Simulation summary

At the r2SCAN+rVV10 level, K3SbO in P-1 shows a calculated electronic band gap of 1.22 eV.
At the r2SCAN meta-GGA level, CaNaC3 in I213 shows a heat of formation of 0.03 eV atom⁻¹.
At the r2SCAN meta-GGA level, Pb4GeS5 in P1 (non-spin-polarized) shows a heat of formation of -0.56 eV atom⁻¹.
At the r2SCAN+rVV10 level, CdZnIn4Se4S4 in Pm shows a magnetic moment per atom of 0.00 μB per atom.
At the r2SCAN meta-GGA level, In12Tl2Mg5Si5As4P20 in I-42m shows an optical dielectric constant calculated with r2SCAN of 10.05.
At the r2SCAN meta-GGA level, Ag3LiK2Sb2S8 in P-4 shows a B0 of 33 GPa.
At the the study of doping limits (r2SCAN+rVV10, against HSE06's band edges) level, Al5LiSb4Te2 in C2 shows an EF − EV at the p-type doping limit of 0.63 eV, a depth of the n-type pinning level below the bottom of the conduction band of 0.53 eV and a lower of the n-type and p-type doping limits of 0.53 eV.
At the r2SCAN meta-GGA level, Ti5KO4Te2 in P4/mmm shows a density of 4.79 g/cm^3, a ΔE vs. competing phases of 42 meV/atom, a cohesive energy of the solid of 5.55 eV atom⁻¹ and an electronic density of states at the Fermi level N(EF) of 0.51 per eV per atom.
According to r2SCAN meta-GGA, ordered MnCoGa0.5Al1.5 in C2/m has a heat of formation of -0.33 eV atom⁻¹.
According to r2SCAN meta-GGA, an AlMg2CaSrLiN4(101) slab in C2/m has a surface energy σ of 1.05 J/m².
According to r2SCAN meta-GGA, PtNiW in P21/m has a density of 17.62 g/cm^3, a ΔE vs. competing phases of 19 meV/atom, a cohesive energy of the solid of 6.30 eV atom⁻¹ and an electronic density of states at the Fermi level N(EF) of 0.49 per eV per atom.
According to DFT (PBEsol), Hf3Sc3Hg2PbN5 in R3m has a density of 10.84 g/cm^3, a ΔE vs. competing phases of 65 meV/atom and an electronic density of states at the Fermi level N(EF) of 0.49 per eV per atom.